Relaxed structures from a DFT study of interstitial O near the interface of Al2O3 on Ga-terminated GaAs(001)

They can include metastable forms and reference structures, such as a clean host or a free molecule. Learned potentials proposed many of the starting structures, and made any amorphous part.

A periodic cell (Al112As96Ga112H4O191, charge -2), relaxed in HSE06:
515
Lattice="11.3358 11.3358 0 -11.3358 11.3358 0 -0.0466 0.1965 31.2178" pbc="T T T"
O 1.863 4.351 0.076
Ga -2.632 8.67 0.138
Ga 8.568 8.623 0.179
Ga -8.785 8.847 0.231
Ga 2.589 8.8 0.235
Ga -3.286 14.068 0.164
Ga 8.166 14.078 0.248
Ga 0.152 11.238 0.309
Ga -11.224 11.285 0.307
O 1.735 15.402 0.259
Ga 5.812 16.844 0.32
Ga -6.096 11.845 0.468
Ga 5.27 11.786 0.493
Ga 2.814 3.06 0.887
Ga 2.876 14.227 0.979
As -1.642 15.658 1.34
As -1.509 4.3 1.368
As 6.905 7.229 1.394
As 1.255 7.159 1.491
As -4.263 7.28 1.48
As 1.236 18.502 1.46
As 4.113 10.044 1.718
As -7.248 10.084 1.693
As -1.44 10.053 1.732
As 9.878 10.051 1.698
As 1.334 1.435 1.84
As 1.327 12.678 1.917
As -4.382 12.801 1.867
As 6.969 12.8 1.874
As 4.371 15.788 1.95
As 4.386 4.48 1.955
Ga -2.975 17.203 2.84
Ga -2.863 5.752 2.897
Ga -0.174 14.34 2.913
Ga -0.121 2.995 2.996
Ga 2.722 5.892 3.034
Ga -5.735 8.63 2.98
Ga 5.718 8.619 2.988
Ga 2.678 17.2 3.007
Ga -0.059 19.899 3.036
Ga -0.034 8.546 3.054
Ga -8.564 11.432 3.24
Ga -2.888 11.391 3.173
Ga 8.477 11.381 3.179
Ga 2.788 11.351 3.284
Ga -5.623 14.329 3.304
Ga 5.705 14.309 3.319
As 1.342 4.385 4.443
As -1.486 7.136 4.445
As -7.18 7.245 4.442
As 1.297 15.701 4.408
As -1.501 18.48 4.425
As -1.486 1.583 4.504
As 4.192 7.278 4.457
As -4.34 9.974 4.52
As -1.496 12.919 4.483
As -4.195 15.809 4.542
As 1.328 21.311 4.54
As -4.196 4.448 4.557
As 1.326 9.936 4.589
As 7.01 10.015 4.558
As -7.13 12.882 4.597
As 4.201 12.86 4.609
Ga -0.07 0.12 5.9
Ga 2.739 2.976 5.928
Ga -5.748 5.822 5.872
Ga -0.056 5.769 5.902
Ga 5.591 5.822 5.874
Ga -2.896 8.55 5.898
Ga -8.554 8.617 5.941
Ga 8.453 8.562 5.896
Ga -0.081 11.459 5.891
Ga -2.87 14.319 5.945
Ga 2.716 14.308 5.901
Ga -0.077 17.116 5.875
Ga -2.857 2.972 5.969
Ga 2.801 8.59 5.974
Ga -5.715 11.438 5.962
Ga 5.635 11.45 5.993
As 1.345 1.522 7.348
As 4.194 4.39 7.32
As -1.486 10.016 7.307
As 9.859 10.019 7.316
As 1.336 12.857 7.341
As 4.18 15.72 7.301
As 1.351 18.521 7.33
As -1.447 4.371 7.378
As -4.332 7.185 7.353
As 1.355 7.179 7.359
As 7.011 7.191 7.35
As -7.144 10.027 7.37
As 4.196 10.031 7.385
As -4.293 12.883 7.35
As 7.046 12.895 7.378
As -1.452 15.707 7.363
Ga -2.877 11.439 8.738
Ga 8.467 11.438 8.747
Ga 2.783 17.127 8.742
Ga -0.064 2.927 8.781
Ga -2.907 5.764 8.769
Ga 2.789 5.781 8.762
Ga -5.727 8.615 8.781
Ga -0.06 8.624 8.756
Ga 5.618 8.614 8.783
Ga -8.567 11.443 8.776
Ga 2.765 11.446 8.775
Ga -5.74 14.295 8.751
Ga -0.071 14.269 8.771
Ga 5.588 14.307 8.755
Ga -2.906 17.102 8.761
Ga -0.054 19.958 8.754
As 1.37 15.693 10.14
As 1.372 4.351 10.153
As -7.159 7.21 10.199
As -1.495 7.206 10.169
As 4.183 7.211 10.203
As -9.973 10.02 10.219
As -4.287 10.04 10.166
As 1.358 10.024 10.218
As 7.052 10.041 10.171
As -1.479 12.834 10.199
As 9.861 12.834 10.208
As -7.137 12.86 10.178
As 4.194 12.865 10.177
As -4.317 15.687 10.205
As 7.013 15.692 10.212
As -1.491 18.54 10.166
Ga -0.041 5.783 11.538
Ga -0.04 17.12 11.535
Ga -0.045 0.109 11.649
Ga 2.754 2.93 11.572
Ga -5.729 5.811 11.613
Ga 5.612 5.806 11.61
Ga -2.9 8.623 11.603
Ga 8.441 8.62 11.602
Ga -5.696 11.444 11.586
Ga -0.049 11.449 11.644
Ga 5.639 11.447 11.583
Ga -2.929 14.218 11.619
Ga 8.405 14.218 11.621
Ga 2.749 14.272 11.566
Ga 2.775 8.608 11.668
Ga 2.775 19.943 11.671
As -1.437 4.328 12.92
As -1.435 15.664 12.919
As 4.151 4.364 12.953
As 1.329 7.14 13.044
As -4.349 7.272 13.044
As 6.991 7.268 13.042
As -1.456 9.99 13.048
As -7.078 10.053 13.034
As 4.257 10.053 13.03
As 4.147 15.701 12.952
As 1.328 18.476 13.046
As 1.381 1.545 13.056
As 9.881 9.988 13.052
As -4.34 12.813 13.101
As 6.994 12.812 13.102
As 1.378 12.884 13.051
Ga -2.846 5.773 14.243
Ga -2.843 17.109 14.245
Ga -0.057 2.997 14.441
Ga 2.781 5.72 14.449
Ga -8.448 11.507 14.443
Ga 2.883 11.504 14.436
Ga -5.848 14.3 14.405
Ga -0.057 14.333 14.44
Ga 5.485 14.299 14.403
Ga -0.027 8.596 14.495
Ga -2.897 11.33 14.492
Ga 8.437 11.328 14.494
Ga 2.78 17.057 14.451
Ga -0.028 19.931 14.499
Ga -5.786 8.632 14.587
Ga 5.551 8.63 14.582
As -4.348 4.459 15.58
As -4.344 15.794 15.583
As -1.494 7.053 15.831
As -9.751 9.966 15.786
As 1.587 9.961 15.783
As -1.459 12.838 15.803
As 9.874 12.839 15.804
As -1.494 18.39 15.838
As 4.004 7.227 15.886
As 4.001 18.564 15.889
As 1.367 4.322 15.963
As -7.221 12.999 15.997
As 4.114 12.992 15.993
As 1.366 15.658 15.964
As -4.245 9.965 16.081
As 7.089 9.962 16.084
Ga -3.115 14.237 16.898
Ga 8.214 14.236 16.897
Ga -5.723 5.846 17.039
Ga 5.613 5.844 17.041
Ga -11.108 11.533 16.982
Ga 0.23 11.529 16.979
Ga -5.518 11.745 17.226
Ga 5.812 11.737 17.23
Ga 0.163 5.976 17.338
Ga -3.134 8.03 17.347
Ga 0.167 17.317 17.341
Ga -3.136 19.364 17.358
Ga 2.38 2.73 17.628
Ga 2.383 14.056 17.615
Ga 2.641 8.59 17.71
Ga 2.636 19.936 17.708
O 0.902 7.681 17.914
O -4.333 13.118 17.892
O 6.993 13.116 17.889
O 0.901 19.022 17.922
O -4.678 7.177 17.958
O 6.659 7.169 17.966
H -6.326 16.121 18.033
H 5.013 16.118 18.032
O -10.045 12.574 18.197
O 1.298 12.566 18.193
O -0.157 10.403 18.43
O -0.163 21.744 18.433
O -2.636 3.688 18.466
O -2.621 15.024 18.466
O -7.031 8.392 18.651
O 4.31 8.38 18.652
O -6.534 11.234 18.689
O 4.796 11.226 18.696
Al -0.235 8.7 18.821
Al -0.238 20.042 18.828
O -0.086 5.069 18.927
O -1.913 8.007 18.86
O -0.075 16.409 18.934
O -1.916 19.349 18.872
O 2.825 3.886 19.026
O 2.833 15.212 19.013
O -9.011 9.988 19.224
O 2.334 9.975 19.222
Al -3.788 13.768 19.507
Al 7.54 13.765 19.504
Al -5.53 7.614 19.553
Al 5.803 7.604 19.563
Al -10.221 11.292 19.568
Al 1.126 11.28 19.561
Al -1.313 3.866 19.691
Al -1.302 15.203 19.691
Al -7.303 9.749 19.8
Al 4.041 9.735 19.804
Al -6.125 12.127 20.112
Al 5.209 12.113 20.12
O -4.946 15.106 20.087
O 6.372 15.106 20.081
Al -6.976 15.387 20.131
Al 4.376 15.367 20.103
Al 1.381 16.082 20.146
Al 1.37 4.752 20.156
O 4.903 6.031 20.25
O 4.912 17.383 20.234
O 1.871 6.601 20.301
O -4.415 12.088 20.323
O 6.918 12.082 20.321
O -2.199 13.632 20.315
O 9.13 13.625 20.306
O 1.879 17.925 20.306
O 0.33 3.166 20.368
O -4.003 6.9 20.403
O -5.267 9.302 20.438
O 6.076 9.298 20.433
O 0.346 14.496 20.359
O -3.998 18.229 20.405
Al -2.467 7.686 20.578
O -0.02 8.597 20.592
Al -2.462 19.015 20.592
O -0.02 19.925 20.599
O -6.99 13.566 20.7
O 4.349 13.552 20.707
Al -4.125 5.19 20.817
O -0.434 11.272 20.773
O 10.888 11.26 20.777
Al -4.096 16.518 20.815
O -2.314 4.899 20.861
O -2.284 16.24 20.864
O -9.495 12.228 21.011
O 1.86 12.21 21.005
Al 3.45 6.678 21.075
O -2.604 9.367 21.094
O 8.734 9.355 21.129
Al 3.463 18.025 21.06
O -7.489 8.435 21.165
O 3.861 8.422 21.163
Al -4.009 10.496 21.21
Al 7.323 10.488 21.216
O -7.062 11.017 21.167
O 4.28 11.004 21.187
O 3.04 4.657 21.311
O 3.074 15.974 21.29
Al 0.56 7.072 21.424
Al 9.728 12.442 21.353
Al -1.591 12.45 21.356
Al 0.562 18.398 21.428
O 0.278 5.295 21.642
Al -0.941 9.795 21.593
Al -0.934 21.123 21.608
Al 0.887 2.214 21.699
Al 0.903 13.53 21.676
O 0.308 16.614 21.664
Al -7.957 12.512 21.818
Al 3.389 12.499 21.836
O -1.461 7.138 22.034
O -1.441 18.457 22.046
O -2.754 11.555 22.226
O 8.551 11.569 22.231
Al 5.022 9.238 22.28
Al -6.307 9.251 22.267
Al -1.371 5.259 22.385
Al -1.343 16.584 22.404
O -4.595 5.188 22.533
O -4.552 16.526 22.53
O -0.587 1.821 22.617
O -0.561 13.165 22.621
O 2.14 2.758 22.844
O -4.862 10.314 22.843
O 6.466 10.305 22.85
O 2.168 14.051 22.832
O 3.536 6.551 22.939
O 3.536 17.888 22.924
O 1.047 7.656 23.034
O 6.054 7.849 23.042
O -5.294 7.855 23.047
Al 2.974 15.8 23.047
O 1.042 19.009 23.031
Al 2.943 4.513 23.099
O -4.639 13.406 23.24
O -2.337 3.829 23.308
Al -5.957 6.172 23.345
Al 5.394 6.165 23.326
O -0.579 9.666 23.316
O 6.652 13.426 23.28
O -2.3 15.166 23.304
O -0.582 21.028 23.338
O -7.345 12.147 23.43
O 3.982 12.153 23.47
Al -4.09 15.093 23.488
Al 7.211 15.112 23.525
O -7.612 9.391 23.603
O 3.723 9.364 23.618
O -6.698 15.709 23.552
O 4.619 15.707 23.632
Al -0.686 7.607 23.833
Al -3.643 11.653 23.768
Al 7.647 11.664 23.768
Al -0.694 18.943 23.847
Al 2.634 19.258 23.813
Al 2.628 7.878 23.866
Al -1.516 2.429 23.996
O -0.738 5.816 23.998
Al -1.481 13.777 24.006
O -0.705 17.143 24.036
Al -4.187 8.829 24.111
Al 7.151 8.832 24.11
Al -5.975 12.874 24.236
O -9.829 12.013 24.272
O 1.491 11.98 24.286
Al 5.326 12.918 24.3
Al 0.384 10.617 24.485
Al -8.257 10.889 24.454
Al 3.078 10.852 24.466
Al 0.391 22.008 24.477
Al 1.542 2.618 24.644
O 2.035 4.448 24.65
O -3.067 10.153 24.559
O 8.239 10.179 24.582
Al 1.545 13.873 24.626
O 2.026 15.759 24.567
O -2.58 7.781 24.693
O -2.519 19.157 24.657
O -2.559 12.716 24.842
O 8.743 12.709 24.843
O -0.201 3.062 24.934
O 1.767 9.635 25.015
O -0.164 14.403 24.954
O 1.763 21.003 25.002
O 5.314 6.241 25.078
O -6.048 6.277 25.092
O -4.506 15.498 25.132
O -4.882 11.802 25.205
O 6.41 11.799 25.224
O 6.79 15.527 25.169
Al -6.314 15.729 25.317
Al -0.527 4.775 25.356
O -6.641 13.926 25.423
Al 4.995 15.774 25.424
Al -0.448 16.119 25.412
O 2.318 7.14 25.529
Al -1.854 9.343 25.529
O 4.654 13.96 25.521
O 2.321 18.518 25.484
Al -1.84 20.727 25.507
O -0.319 8.158 25.564
O -5.223 8.944 25.632
O 6.121 8.907 25.634
O -0.311 19.488 25.59
O -0.722 10.742 25.831
O -0.709 22.112 25.835
O -7.329 11.385 25.919
O 3.988 11.353 25.94
Al 2.246 16.794 26.016
Al 1.335 19.806 26.248
O -2.022 5.114 26.265
Al 2.231 5.462 26.35
Al 1.329 8.42 26.262
O 2.027 2.268 26.375
Al -5.5 7.327 26.357
Al 5.892 7.268 26.358
Al -5.673 10.521 26.378
Al 5.638 10.462 26.393
Al 7.777 12.447 26.432
Al -3.522 12.494 26.434
O 2.033 13.598 26.38
O -1.912 16.44 26.353
Al -2.407 7.041 26.504
Al -2.299 18.442 26.504
O 3.827 4.658 26.569
Al 3.704 13.017 26.61
Al -7.614 13.079 26.566
Al -3.744 4.54 26.727
O 0.486 5.146 26.711
Al -3.737 15.918 26.682
O 3.747 16.2 26.654
O 0.642 16.562 26.739
O -3.915 17.837 26.723
O -4.035 6.491 26.85
O 7.891 14.079 27.043
O -2.47 8.866 27.105
O -3.394 14.13 27.055
O -2.43 20.239 27.096
O 4.7 7.147 27.631
O -6.748 7.241 27.595
Al -0.784 11.061 27.559
Al 10.543 11.096 27.569
O 6.665 11.434 27.619
O -4.63 11.484 27.604
O 2.097 20.397 27.748
Al 0.88 2.338 27.8
O 2.095 9.013 27.753
O -2.24 12.003 27.77
O 9.053 11.989 27.799
Al 0.883 13.594 27.791
O 6.025 15.841 27.806
O -5.203 15.997 27.819
O 4.8 9.765 27.858
O -6.5 9.856 27.856
O -0.68 3.131 28.013
O -1.4 6.872 27.973
O 0.721 11.851 28.029
O -0.625 14.46 27.981
O -1.355 18.252 28.011
Al -0.858 5.15 28.078
Al 4.374 5.404 28.114
O -10.653 11.929 28.051
Al -0.917 16.498 28.113
O 2.489 5.846 28.155
O 4.35 12.95 28.218
O -6.907 13.047 28.159
Al 4.508 16.873 28.271
Al -2.341 2.646 28.426
Al 3.723 8.413 28.384
Al -7.593 8.566 28.392
Al -2.292 13.989 28.438
O -0.321 9.663 28.5
O -0.312 21.048 28.52
O -2.733 4.495 28.71
Al -1.663 8.498 28.753
Al 4.823 11.241 28.783
Al -6.505 11.35 28.758
O -2.59 15.828 28.82
Al -1.669 19.892 28.791
Al 1.438 10.312 28.922
Al -9.887 10.424 28.919
O 1.97 2.978 29.018
O 1.885 14.14 29.13
O 3.058 16.68 29.148
O -8.302 11.405 29.249
Al -3.631 11.44 29.214
Al 7.691 11.419 29.219
Al -4.386 4.861 29.277
O 3.036 11.249 29.33
Al -4.247 16.325 29.285
O 0.184 5.363 29.533
Al 3.154 13.014 29.544
Al -8.101 13.201 29.481
Al 2.039 4.825 29.58
O 0.13 16.674 29.584
O 3.995 4.736 29.732
O -5.639 6.043 29.727
O -2.906 9.824 29.709
O 8.426 9.824 29.721
Al 1.725 15.887 29.805
O -2.982 13.115 29.864
O 8.277 13.17 29.875
O -5.05 17.694 29.959
O 3.449 8.347 30.061
O -7.838 8.522 30.064
O 6.006 11.416 30.088
O -5.328 11.47 30.074
H -0.589 0.986 30.39
H -0.53 12.28 30.387
O -1.52 7.695 30.456
O -1.547 19.067 30.485
O -4.67 15.262 30.647
O 1.18 10.112 30.706
O 1.201 21.545 30.698
O 6.919 15.574 30.917
Ga -6.079 16.605 31.027
Ga -0.375 6.195 31.087
O -7.419 13.333 31.073
O 3.952 13.296 31.061
Ga -0.512 17.582 31.124
